First-principles data

reactant complex of the gas-phase abstraction Mo(PhMe)2 + OH → Mo(cyclo[C(CH2)CHCHCHCHCH])(PhMe) + H2O, doublet; ωB97X-D3(BJ); S_rel (298 K, 1 bar, separated reactants as zero): -140.4 J/(mol K); H–O bond length (additional bond between the reactants): 1.81 Å; H-O MBO (additional reactant–reactant bond): 0.15; sum of Hirshfeld charges on the atoms of the first reactant: 0.49 e; summed atomic spin populations Σρ_spin of the reactant 1 fragment: 1.00
a bilayer of MoSiGeN4 (N-Si-N-Mo-N-Ge-N from the bottom) on MoSiGeN4 (N-Ge-N-Mo-N-Si-N from the bottom) sliding from AbBcBbA BaAcAaB to AbBcBbA CbBaBbC stacking, sites lettered from the bottom, anions in capitals; DFT-LDA (remark: not checked against measurements); lattice constant (fixed at the monolayer value): 2.927 Å; sliding barrier (out of AbBcBbA BaAcAaB stacking): 50.48 meV per unit cell; sliding barrier per area (out of AbBcBbA BaAcAaB stacking): 6.802 meV/Å²; sliding barrier (out of AbBcBbA CbBaBbC stacking): 0.20 meV per unit cell; peak interlayer shear stress (out of AbBcBbA BaAcAaB stacking): 1406 MPa
Ge(100)-(2×1), with one SH and one H on each dimer, and every SH on the same side of the row, etch step (*Ge)2(*GeH)Ge(SH) + H2O(g) + H2O(g) → (*Ge)(*GeH)Ge(OH)(SH) + *GeH + H2O(g) (H2O breaking the Ge-Ge back bond, with a second H2O as the proton's relay), at a site where one Ge atom starts bonded to S at 2.26, Ge at 2.45, Ge at 2.46, Ge at 2.50 Å, 1.28 nm² cell; HSE06-D3(BJ)//r2SCAN+rVV10 (remark: not checked against measurements; a better way to the gas may need less); product desorption energy: 0.52 eV
bare monoclinic-phase HfO2 (001) substrate, surface Hf atom (bonded to 5 O, and to S of the adsorbate; 0.8 Å below the adsorbate-free surface's top heavy atom) beside intact adsorbed H2S, coverage 0.95 per nm²; PBEsol ΔSCF on r2SCAN+rVV10 geometries (remark: its lab check passed, but had no case like this; the surface is metastable, as it has a lower form; its calibration, in a metal, may not carry over; at best metastable, as a reacted form is lower; less sure for a transition metal in a compound); Hf 4f7/2 core-level binding energy (CLBE, from the surface's pre-adsorption vacuum level, aligned to one measured peak): 21.76 eV
CuAu-I ordered InGaAs2, (S_As–V_In) defect complex, an ordered alloy, in its lowest form at each charge; DD-r2SCAN (remark: not checked against measurements); (-1/-2) defect level above the top of the valence band: 0.49 eV; ∂(ε(-1/-2) − E_VBM)/∂P: 6 meV/GPa; pressure coefficient of EC − ε(-1/-2): 93 meV/GPa
single Al adatom on Al(111) with 25% of the surface-layer atoms replaced by Cr; transition-state theory on r2SCAN+rVV10 with PBEsol's prefactor (remark: not checked against measurements; the added element's arrangement is assumed; only a scale, as the barrier is under 3 kT); surface-diffusion hop rate per path, lowest-barrier direction, 250 °C: 5.1e+10 s⁻¹; surface-diffusion hop rate per path, lowest-barrier direction, 400 °C: 9.7e+10 s⁻¹
monoclinic ZrO2 (P2_1/c), (Al_Zr–N_O) defect complex, charge -1, spin 1/2, on the O site with 3 Zr at a mean 2.09 Å, about C1 symmetry, nucleus: O with 3 Zr at 2.05 to 2.16 Å, 2.82 Å from the atom with the most spin; DD-PBE0 on HSE06 geometries (remark: this charge is never the stable one); ¹⁷O Fermi contact term: -10.5 MHz; anisotropic part b of the ¹⁷O hyperfine interaction (A∥ = a_iso + 2b): -5.15 MHz; ¹⁷O nuclear quadrupole coupling e²Qq/h: 0.71 MHz; local spin population from Voronoi analysis: 0.031 electrons
an extra Ca atom in amorphous In2O3, charge +2, mean over cells' lowest sites; r²SCAN (remark: this method missed its lab check; a learned potential made the glass); minimum interatomic distance to Ca: 2.23 Å
α-Al2O3 (R-3c), C on O's site next to Ga on Al's site, charge 0, spin 1, about C1 symmetry, nucleus: O with 4 Al at 1.86 to 2.06 Å, 2.6 Å from the atom with the most spin; HSE; PAW-sphere p spin population of the atom: 0.050 electrons
monoclinic (P21/c) ZrO2 where La occupies 6.25% of the cation sites and H occupies 3.12% of the anion sites, stress-free, one quasi-random Zr30La2O62H2 cell; DFT-LDA (remark: not checked against measurements); E − E_Pca2_1: -11.5 meV per formula unit
gaseous LaCp2H, name: bis(cyclopentadienyl)hydridolanthanum; G0W0@ωB97X-D3(BJ)//ωB97X-D3(BJ) (remark: not checked against measurements); BE of occupied level 13 (levels counted from the highest, degeneracies grouped): 26.8 eV; BE of occupied level 14 (levels counted from the highest, degeneracies grouped): 27.3 eV
aqueous [Ru(C2H5O7P2)(OH)(H2O)2], octahedral, triplet, ligand bound by 1 alcohol O and 2 phosphoryl O, protonated at phosphoryl O ×2; ligand, in any protonation state: 1-hydroxyethane-1,1-diphosphonate; ωB97M-V/SMD//B3LYP-D4 with no outer waters; IAO partial charge of Ru: 1.62 e; intrinsic atomic orbital charge on the 1-hydroxyethane-1,1-diphosphonate ligand: -1.66 e; average IAO charge per water ligand: 0.21 e; OH ligand charge (IAO): -0.39 e; charge of the most positive hydrogen atom in the intrinsic atomic orbital basis: 0.451 e; Ru spin population: 1.54
HI* dissociation step to H* + I* on Al3Sc(111), Al/Sc termination, 6.0 I per nm² precoverage, 1.16 nm² cell; r2SCAN+rVV10//rev-vdW-DF2 (remark: the same calculation in rev-vdW-DF2 missed its lab check on clean surfaces' barriers; it binds differently on the clean surface; the clean surface's value is doubtful); coverage-induced shift of the transition-state energy from its clean-surface value, both relative to the gas phase: 0.32 eV
dissociation of adsorbed N2H4 into adsorbed NH2NH and H on CH2CHCH2-precovered Ir(111) (2.9 CH2CHCH2 per nm²), 1.03 nm² cell; harmonic transition-state theory on rev-vdW-DF2 (remark: this method missed its lab check on clean surfaces' barriers; any barrier to entering the layer is left out); log10(reaction probability per collision from the gas) at 300 °C, site blocking by the layer ignored: -0.1
non-crystalline In–Ga–Zn oxide with [In]:[Ga]:[Zn] = 1:3:6, O atom (bonded to 1 Ga and 3 Zn; 3.06 Å from the defect) at interstitial H (charge -1; as a hydroxyl; nearest metals Zn at 2.3 Å, Zn at 2.3 Å, Zn at 2.6 Å, Zn at 2.7 Å and In at 2.8 Å); r²SCAN (remark: not checked against measurements; a learned potential made the glass; metals trap two of the electrons, and in HSE06 such forms are almost never as stable as charge +1; without the cell's charged background, about 0.2 eV higher per unit of positive charge; with the core hole its sign may differ); initial-state oxygen 1s core-electron binding energy minus its mean value in the film without defects: 0.48 eV; initial-state contribution to the O 1s binding energy shift, referenced to the same atom with no defect present: 0.02 eV
α-cristobalite SiO2(101) with 4.9 single silanols per nm², band of the Si-O stretch of OH bonded to Hf and Si (one mode per cell) at the reacting site after the step Hf-O-H* + ZnEt2 → Hf-O-ZnEt* + C2H6 (earlier: HfCl4 binds at O-H and loses Cl as HCl, then H2O replaces the grafted group's Cl with OH, releasing HCl (three times)), 1.6 nm² cell; GGA-PBEsol (remark: another conformer than in r2SCAN+rVV10; the product may have lower forms); average length of the bonds undergoing the stretching vibration: 1.680 Å
reaction Si3H8* → SiH3SiH2* + SiH3* on Si-terminated PtSi(011) (axes b < a < c) precovered with 5.1 F per nm², 1.58 nm² cell; optB88-vdW//rev-vdW-DF2 (remark: the same calculation in rev-vdW-DF2 missed its lab check on clean surfaces' barriers; it may split as it lands; the barrier may be too high, as the path starts above the reactants' lowest state; the surface itself rearranges; the layer rearranges into a higher form than its reference, and a lower one may exist); activation energy from the adsorbed reactant: 3.34 eV
rock-salt MgO, (Ti_Mg–V_Mg) defect complex, charge +1, spin 1/2, about Cs symmetry; PBEsol on HSE06 geometries (remark: HSE06, which gave the structure, may spread the hole too far); total spin-up minus spin-down population of the Mg atoms: -0.01 electrons; total spin-up minus spin-down population of the O atoms: 1.01 electrons; total spin-up minus spin-down population of the Ti atoms: 0.00 electrons
M-phase (P21/c) ZrO2 (-111) film with 6 layers of metal ions and vacuum on both sides, with 2 H2O taken up on each face, doped with 1 Si for Zr per 44 Å² cell, dopants in the outermost cation layer; PBEsol on r2SCAN+rVV10 geometries (remark: not checked against measurements; includes a lasting rearrangement of the host; sensitive to the arrangement of H); doping-induced shift of the dopant-side vacuum level relative to the far-side vacuum level: 0.69 eV
non-crystalline In–Ga–Zn oxide with [In]:[Ga]:[Zn] = 1:1:2, O atom (neighbours Ga at 1.79 Å (which has 4 O), Zn at 2.05 Å (4 O), In at 2.15 Å (5 O), Zn at 2.39 Å (4 O)), defect-free, quenched sample 7, 1 eV broadening, energy scale calibrated to ZnO's measured peak; LAK with a full core hole on r2SCAN geometries (remark: not checked against measurements; a learned potential made the glass); absolute height of the 1st of 3 peaks in the oxygen K-edge absorption spectrum: 0.63 Mb; σ_abs at O K-edge peak 2 of 3: 0.77 Mb; O K-edge XANES peak cross-section (peak 3 of 3): 0.79 Mb
wurtzite AlN (P6_3mc), (Sc_Al–V_Al) defect complex, charge -1, spin 1, about Cs symmetry; DD-PBE0 on HSE06 geometries; total spin-up minus spin-down population of the Al atoms: 0.01 electrons; total spin-up minus spin-down population of the N atoms: 1.98 electrons; total spin-up minus spin-down population of the Sc atoms: 0.00 electrons
hexagonal Ta2AlC (P6_3/mmc), vacancy-mediated bismuth diffusion, on Al's site, paired with a vacancy of Al; optB86b-vdW on r2SCAN geometries (remark: the same calculation in r2SCAN missed its lab check; may not be converged with the cell's size); Ea for diffusion at constant cv: 0.16 eV
non-crystalline In–Ga–Zn oxide with [In]:[Ga]:[Zn] = 1:3:2, 24 Zn atoms, defect-free, quenched sample 8; HSE06 on r2SCAN geometries (remark: such values missed their lab check; a learned potential made the glass); average magnitude of the ⁶⁷Zn quadrupole coupling constant C_Q over all Zn atoms: 21.0 MHz; average magnitude of C_Q(⁶⁷Zn) for the 19 Zn atoms bonded to 4 O: 19.0 MHz; average magnitude of C_Q(⁶⁷Zn) for the 3 Zn atoms bonded to 5 O: 15.9 MHz
4H-SiC, (Sc_Si–V_Si) defect complex, on the hexagonal site of Si and the quasi-cubic site of Si, net spin 3 μB at charge -2 and 2 μB at charge -3; HSE (remark: the same atoms are lower as another defect; the spin is unsure; the pair isn't bound at some charges); (-2/-3) defect level above the top of the valence band: 2.60 eV; (-2/-3) defect level below the bottom of the conduction band: 0.54 eV
interstitial O near the a-SiO2/a-InGaZnO4 interface (model 2), 0.4 Å into the amorphous SiO2 from interface 2, bonded to 2 O at charge +2, bonded to 1 Si + 2 Zn at charge -2; r²SCAN (remark: one site in one model; the same calculation in HSE06 missed its lab check); +2/+1 CTL referenced to the VBM of amorphous InGaZnO4: 0.20 eV; +1/0 CTL referenced to the VBM of amorphous InGaZnO4: 0.42 eV
zinc-blende GaAs, (Be_Ga–V_As) defect complex, net spin 1 μB at charge -1 and 0 μB at charge -2; r²SCAN (remark: one charge is never the lowest (negative U); the pair isn't bound at some charges); mass-weighted displacement ΔQ between charge states -1 and -2: 8.13 amu^½ Å; maximum atomic displacement between charge states -1 and -2: 0.71 Å
O interstitial near the amorphous HfO2/monolayer WSe2 interface, 0.2 Å into the monolayer WSe2 from interface 1, bonded to 1 Hf + 1 Se at charge 0, bonded to 3 Hf at charge -2; TASK (remark: one site in one model; the defect moves or rebonds away from this site; not converged with the cell's size; its depth differs with its charge; the same calculation in HSE06 missed its lab check); effective Hubbard correlation energy U of the defect at charge -1: -3.20 eV
Li_Ti in a-Ti47N33O20, mean over sites; PBEsol on r2SCAN geometries (remark: not checked against measurements; a learned potential made the glass); substitution energy with bulk Li and bulk Ti as reference states: 1.39 eV
c-Si, (Ga_Si–Sn_Si) defect complex, in its lowest form at each charge; DD-r2SCAN (remark: the pair may not be bound); P_min (q = -1, EF at VBM), lowest principal value of the elastic dipole tensor Pij (P > 0 for expansion): 8.5 eV; second-largest principal value of the elastic dipole tensor Pij at q = -1 with the Fermi level at the valence band edge (positive sign for expansion): 8.8 eV; P_max(q = -1, EF = E_VBM), largest eigenvalue of the elastic dipole tensor (positive = expansion): 8.8 eV
amorphous InZnO_x (In/Zn = 1/2), Zn atom (bonded to 4 O; 3.51 Å from the defect) at an O vacancy (charge 0; the missing O was bonded to 2 In and 2 Zn; nearest metals Zn at 2.1 Å, Zn at 2.2 Å, In at 2.3 Å, In at 2.6 Å and Zn at 3.3 Å); r²SCAN (remark: such values missed their lab check; a learned potential made the glass); ⁶⁷Zn NQCC (C_Q): -18.5 MHz; EFG asymmetry parameter η: 0.36
amorphous In-Ga oxide (In:Ga = 1:2), In atom (bonded to 5 O and 1 H; to 6 O without the defect; 1.97 Å from the defect) at interstitial H (charge -1; as H on metal; nearest metals In at 1.9 Å, In at 2.0 Å, Ga at 3.2 Å, Ga at 3.2 Å and In at 3.5 Å); HSE06 on r2SCAN geometries (remark: such values missed their lab check, which had only other elements; a learned potential made the glass; usually not the lowest form at this charge; includes a lasting rearrangement of the glass); nuclear quadrupole interaction constant C_Q(¹¹⁵In): -140 MHz
insertion channel of the gas-phase SiF2 + RuCl2(CO)3 reaction leading to Ru(SiClF2)Cl(CO)3; ωB97X-D3(BJ) (ωB97X-V for some structures); molar entropy of the transition structure for elementary step 2 of 2 on the singlet PES relative to the separated reactants (298 K, 1 bar): -185.9 J/(mol K); vibrational zero-point term in H(TS) − H(separated reactants) for elementary step 2 of 2 along the singlet route: 5.8 kJ/mol